{"compound": "SiH2Cl2 + N2H4 → SiH2ClNHNH2 + HCl protolysis transition state in the gas phase", "system": "singlet PES", "method": "ωB97X-D3(BJ)", "magnitude of the imaginary vibrational frequency [cm-1]": 220, "Hirshfeld partial charge summed over the first reactant's atoms [e]": -0.24}
{"compound": "transition state for the gas-phase silylation reaction TiI4 + Si2Cl6 → Ti(SiCl3)I3 + SiCl3I", "system": "singlet PES", "method": "ωB97X-D3(BJ)", "magnitude of the imaginary vibrational frequency [cm-1]": 104, "Ti–Cl distance for the extra bond between the two reactants [angstrom]": 2.58, "Ti–Cl Mayer BO (additional inter-reactant bond)": 0.43, "Ti–Si distance for the extra bond between the two reactants [angstrom]": 3.11, "Ti–Si Mayer BO (additional inter-reactant bond)": 0.18, "Hirshfeld partial charge summed over the first reactant's atoms [e]": 0.05}
{"compound": "the transition state of the gas-phase abstraction TiCpCl3 + H → TiCpCl2 + HCl", "system": "doublet path", "method": "ωB97X-D3(BJ)", "magnitude of the imaginary vibrational frequency [cm-1]": 1512, "Ti–H distance for the extra bond between the two reactants [angstrom]": 3.36, "Ti–H Mayer BO (additional inter-reactant bond)": 0.14, "Hirshfeld partial charge summed over the first reactant's atoms [e]": 0.00, "excess of spin-up over spin-down electrons on the first reactant's atoms": 0.38}
{"compound": "saddle point for the gas-phase Rh(CH2CHCH2)(CO)2 + Al(CH3)3 → Rh(CH3)(CO)2 + Al(CH2CHCH2)(CH3)2 ligand-exchange reaction", "system": "step 1 of 2 on the singlet surface", "method": "ωB97X-D3(BJ)", "magnitude of the imaginary vibrational frequency [cm-1]": 137, "Rh–Al distance for the extra bond between the two reactants [angstrom]": 2.67, "Rh–Al Mayer BO (additional inter-reactant bond)": 0.20, "Hirshfeld partial charge summed over the first reactant's atoms [e]": 0.21}
{"compound": "transition state of the gas-phase ligand exchange GeCl4 + Al(N(CH3)2)3 → GeCl3N(CH3)2 + Al(N(CH3)2)2Cl", "system": "singlet PES", "method": "ωB97X-D3(BJ)", "magnitude of the imaginary vibrational frequency [cm-1]": 71, "Hirshfeld partial charge summed over the first reactant's atoms [e]": 0.19}
{"compound": "the transition state of the gas-phase reaction Si(CH3)3(N(CH3)2) + cyclo[OSiH2OSiH2] → Si(CH3)3(OSiH2OSiH2N(CH3)2)", "system": "singlet path; second reactant: a molecular model of a siloxane ring of two Si; surface modeled: silica", "method": "ωB97X-D3(BJ)", "magnitude of the imaginary vibrational frequency [cm-1]": 116, "Hirshfeld partial charge summed over the first reactant's atoms [e]": 0.18}
{"compound": "transition state of the gas-phase silylation Ir(acac)(cod) + Si2H6 → Ir(SiH3)(cod) + SiH3OC(CH3)(CHC(CH3)(O))", "system": "singlet path, step 1 of 2; acac: acetylacetonate, cod: 1,5-cyclooctadiene", "method": "ωB97X-D3(BJ)", "magnitude of the imaginary vibrational frequency [cm-1]": 151, "Ir–Si distance for the extra bond between the two reactants [angstrom]": 3.04, "Ir–Si Mayer BO (additional inter-reactant bond)": 0.13, "Hirshfeld partial charge summed over the first reactant's atoms [e]": 0.13}
{"compound": "the transition state of the gas-phase ligand exchange MoO2Cl2 + SiH(CH3)3 → MoH(O)2Cl + SiCl(CH3)3", "system": "singlet path", "method": "ωB97X-D3(BJ)", "magnitude of the imaginary vibrational frequency [cm-1]": 175, "Mo–Si distance for the extra bond between the two reactants [angstrom]": 3.22, "Mo–Si Mayer BO (additional inter-reactant bond)": 0.18, "Hirshfeld partial charge summed over the first reactant's atoms [e]": -0.16}
{"compound": "gas-phase transition structure for the formation of Si(CH3)3(OSi(NH2)3) and CH3OH from Si(CH3)3(OCH3) and Si(OH)(NH2)3", "system": "singlet path; second reactant: a molecular model of a silanol on nitride; surface modeled: silicon nitride", "method": "ωB97X-D3(BJ)", "magnitude of the imaginary vibrational frequency [cm-1]": 390, "Hirshfeld partial charge summed over the first reactant's atoms [e]": 0.08}
{"compound": "transition state of the gas-phase reaction MoOF4 + HOSiH2OSiH2OH → Mo(OSiH2OSiH2OH)(OH)F4", "system": "singlet path; path: proton relay through the neighboring OH; second reactant: a molecular model of a pair of neighbouring silanols; surface modeled: silica", "method": "ωB97X-D3(BJ)", "magnitude of the imaginary vibrational frequency [cm-1]": 318, "Hirshfeld partial charge summed over the first reactant's atoms [e]": -0.23}
{"compound": "transition state for gas-phase addition of NH3 to MoOCl3 to form Mo(NH2)(OH)Cl3", "system": "on the S = 1/2 spin surface", "method": "ωB97X-D3(BJ)", "magnitude of the imaginary vibrational frequency [cm-1]": 1469, "Mo–H distance for the extra bond between the two reactants [angstrom]": 1.98, "Mo–H Mayer BO (additional inter-reactant bond)": 0.12, "Hirshfeld partial charge summed over the first reactant's atoms [e]": -0.03, "excess of spin-up over spin-down electrons on the first reactant's atoms": 0.98}
{"compound": "the transition state of the gas-phase protolysis WF6 + H2O2 → W(OOH)F5 + HF", "system": "singlet path", "method": "ωB97X-D3(BJ)", "magnitude of the imaginary vibrational frequency [cm-1]": 232, "Hirshfeld partial charge summed over the first reactant's atoms [e]": -0.05}